Q: What does r2SCAN+rVV10//rev-vdW-DF2 give for NbI2 on Si-terminated NbSi2(10-12) (remark: the same calculation in rev-vdW-DF2 missed its lab check; the surface itself rearranges)?
A: The formation energy relative to Nb(s), HI(g) and H2(g) is -4.10 eV.

Task: estimate the r2SCAN+rVV10//rev-vdW-DF2 result for cyclo[CH2CH2CHCHCH](ads) on HfSi(210) (Si-terminated, axis convention b < c < a) (remark: the same calculation in rev-vdW-DF2 missed its lab check).
Answer: formation energy (reference species: CH4(g), H2(g)) 5.20 eV

Task: estimate the HSE06 result for the molecular O2 interstitial defect in amorphous GaZnO (Ga/Zn = 1/5) (at a site beside a void where it rests at charge 0 as a triplet O2 molecule, with O bonded to Zn at 2.40 Å, and O bonded to no metal, Fermi level at the conduction band minimum, against O2 gas) (remark: a learned potential made the glass; not checked against measurements, and a related check on crystals missed; without dispersion; one site in one model).
Answer: E_form, charge state 0 0.92 eV, E_form, charge state -1 -0.22 eV and E_form, charge state -2 -0.98 eV

Task: estimate the HISS result for a water molecule taken up intact or as two OH groups by an amorphous oxide of indium, gallium and zinc in the atomic ratio 1:1:2 (at a site beside a void where it rests at charge 0 as two hydroxyls, with O bonded to Ga at 1.87 Å, Zn at 2.03 Å, and O bonded to Zn at 2.04 Å, Zn at 2.19 Å, In at 2.19 Å, Fermi level at the conduction band minimum, against water vapour) (remark: a learned potential made the glass; not checked against measurements, and a related check on crystals missed; without dispersion; one site in one model; includes a lasting rearrangement of the glass).
Answer: E_form, charge state 0 -0.92 eV

Task: estimate the RPBE//rev-vdW-DF2 result for Rh(cod)Cp adsorbed on Rh(111) precovered with 5.1 H per nm² (1.57 nm² cell, cod: 1,5-cyclooctadiene) (remark: the same calculation in rev-vdW-DF2 missed its lab check on clean surfaces).
Answer: formation energy (against Rh(cod)Cp(g)) 0.29 eV and adsorption energy relative to that on the clean surface (positive = destabilized) 0.11 eV

Q: What does r2SCAN give for O_i in amorphous InGaZnO4 with a low mass density of 5.24 g/cm³ (at a site where it rests at charge 0 as a peroxide ion, with O bonded to In at 2.15 Å, In at 2.43 Å, and O bonded to In at 2.15 Å, In at 2.23 Å, Fermi level at the conduction band minimum, against ½O2) (remark: a learned potential made the glass; not checked against measurements, and a related check on crystals missed; one site in one model; includes a lasting rearrangement of the glass)?
A: The E_form, charge state -2 is -1.24 eV.

Q: What does RPBE//rev-vdW-DF2 give for Ru(Me-amd)(CO)2 adsorbed on Ru/Si-terminated CsCl-type RuSi(110) (Me-amd: N,N'-dimethylacetamidinate) (remark: the same calculation in rev-vdW-DF2 missed its lab check)?
A: The formation energy with Ru(s), CH4(g), NH3(g), H2O(g) and H2(g) as reference species is 8.98 eV.

Q: What does rev-vdW-DF2 give for Pt(MeCp) adsorbed on Si-terminated PtSi(011) (axes b < a < c) (remark: this method missed its lab check)?
A: The formation energy relative to Pt(s), CH4(g) and H2(g) is 5.25 eV.

Task: estimate the r2SCAN+rVV10//rev-vdW-DF2 result for cyclo-CCCCHCHCH_ads at the Ir(111) surface (remark: the same calculation in rev-vdW-DF2 missed its lab check).
Answer: formation energy (reference species: CH4(g), H2(g)) 7.83 eV

Task: estimate the rev-vdW-DF2 result for CH2 adsorbed on Si-terminated CoSi2(111) (remark: this method missed its lab check).
Answer: formation energy (reference species: CH4(g), H2(g)) 0.79 eV

Task: estimate the r2SCAN result for F interstitial in amorphous In-Ga-Zn-O (In:Ga:Zn = 2:1:3) (at a site where it rests at charge -1 as a fluoride ion, with F bonded to Zn at 2.02 Å, In at 2.14 Å, Zn at 2.40 Å, Fermi level at the conduction band minimum, against ½F2) (remark: a learned potential made the glass; not checked against measurements; one site in one model).
Answer: E_form, charge state -1 -3.37 eV

Q: What does optB88-vdW//rev-vdW-DF2 give for Co(cyclo[C(CHCH3)CHCHCHCH]) adsorbed on Co(0001) (remark: the same calculation in rev-vdW-DF2 missed its lab check)?
A: The formation energy relative to Co(s), CH4(g) and H2(g) is 6.85 eV.

Q: What does HSE06 give for N_O in amorphous Ga-Zn oxide (Ga:Zn = 2:1) (at an O site originally bonded to Ga at 1.84 Å, Ga at 1.88 Å, Zn at 1.96 Å, Fermi level at the conduction band minimum, against ½N2 and ½O2) (remark: a learned potential made the glass; not checked against measurements, and a related check on crystals missed; a single hole may be bound too weakly; one site in one model)?
A: The E_form, charge state 0 is 4.83 eV.

Q: What does DD-PBE0 give for N on O's site in amorphous In-Ga oxide (In:Ga = 1:5) (at an O site originally bonded to Ga at 1.84 Å, Ga at 1.84 Å, Ga at 1.92 Å, Fermi level at the conduction band minimum, against ½N2 and ½O2) (remark: a learned potential made the glass; not checked against measurements, and a related check on crystals missed; a single hole may be bound too weakly; one site in one model)?
A: The E_form, charge state 0 is 4.31 eV.

Task: estimate the r2SCAN+rVV10//rev-vdW-DF2 result for SiHF2/Ru(0001) (remark: the same calculation in rev-vdW-DF2 missed its lab check).
Answer: formation energy relative to HF(g), SiH4(g) and H2(g) -4.85 eV

Q: What does RPBE//rev-vdW-DF2 give for COH/Mo(111) (remark: the same calculation in rev-vdW-DF2 missed its lab check)?
A: The formation energy relative to CH4(g), H2O(g) and H2(g) is 1.82 eV.